First-principles data

compound & symmetry & system & functional & remark & strain normal to the (0001) plane [%] \\
\hline
InGaAlN$_3$ & P3m1 & (0001) biaxial strain, ε = -2.4% & DFT (PBEsol) & - & 1.192 \\
ZnSiN$_2$ & P3m1 & (0001) biaxial strain, ε = +2% & DFT (PBEsol) & - & -0.910 \\
hcp Zn & P6$_3$/mmc & (0001) biaxial strain, ε = -1.2% & DFT (PBEsol) & - & 0.650 \\
hexagonal La2O3 & P-3m1 & +2.4% biaxial strain in the (0001) plane & DFT (PBEsol) & - & -3.147 \\
delafossite CuAlO$_2$ & R$\bar{3}$m & (0001) biaxial strain, ε = +0.5% & DFT (PBEsol) & doubtful & -0.172 \\
C & R-3m & -1.5% biaxial strain in the (0001) plane & rev-vdW-DF2 & - & -0.393 \\
ordered Mg$_{0.5}$Zn$_{0.5}$O & P3m1 & (0001) biaxial strain, ε = +0.75% & DFT (PBEsol) & - & -0.974 \\
Y$_2$C & R$\bar{3}$m & (0001) biaxial strain, ε = -2% & DFT (PBEsol) & - & 0.822 \\
B$_6$P & R$\bar{3}$m & (0001) biaxial strain, ε = +1.2% & DFT (PBEsol) & - & -0.450 \\
ordered ZnS$_{0.5}$Te$_{0.5}$ & P3m1 & (0001) biaxial strain, ε = -1% & DFT (PBEsol) & - & 0.595 \\
dhcp Ag & - & (0001) biaxial strain, ε = -1.5% & DFT (PBEsol) & - & 1.161 \\
ordered ZnS$_{0.5}$Se$_{0.5}$ & P3m1 & (0001) biaxial strain, ε = -0.8% & DFT (PBEsol) & - & 0.505 \\
Ti$_2$AlC MAX phase & - & (0001) biaxial strain, ε = +3% & DFT (PBEsol) & - & -1.308 \\
ZnGeN$_2$ & R$\bar{3}$m & (0001) biaxial strain, ε = -2.4% & DFT (PBEsol) & - & 1.086 \\
wurtzite AlN & P63mc & +1.2% biaxial strain in the (0001) plane & DFT (PBEsol) & - & -0.766 \\
ordered In$_{0.5}$Al$_{0.5}$N & R3m & (0001) biaxial strain, ε = +1.6% & DFT (PBEsol) & - & -0.815 \\
α-GaN & - & (0001) biaxial strain, ε = -1.5% & DFT (PBEsol) & - & 0.720 \\
SrZn2Sb2 & P-3m1 & +4.5% biaxial strain in the (0001) plane & r2SCAN meta-GGA & - & -3.125 \\
NaInO2 & R-3m & +2.4% biaxial strain in the (0001) plane & DFT (PBEsol) & - & -1.537 \\
ordered Sc$_{0.5}$Al$_{0.5}$N & R$\bar{3}$m & (0001) biaxial strain, ε = -0.8% & DFT (PBEsol) & - & 0.296 \\
hexagonal ZnS & - & (0001) biaxial strain, ε = -0.75% & DFT (PBEsol) & - & 0.471 \\
delta′-NbN & - & (0001) biaxial strain, ε = +2.4% & DFT (PBEsol) & - & -1.288 \\
rhombohedral Sb & R-3m & +2% biaxial strain in the (0001) plane & DFT (PBEsol) & - & -2.096 \\
NaTlO2 & R-3m & -2% biaxial strain in the (0001) plane & DFT (PBEsol) & - & 1.554 \\
2H-SiC & P63mc & +3% biaxial strain in the (0001) plane & DFT (PBEsol) & - & -0.586 \\
O3-LCO & - & ε_biax = -1.5% in the (0001) plane & DFT (PBEsol) & - & 1.035 \\
YAlN$_2$ & P3m1 & (0001) biaxial strain, ε = +1.5% & DFT (PBEsol) & - & -1.752 \\
ordered Sc$_{0.5}$In$_{0.5}$N & R3m & (0001) biaxial strain, ε = -1.6% & DFT (PBEsol) & - & 1.274 \\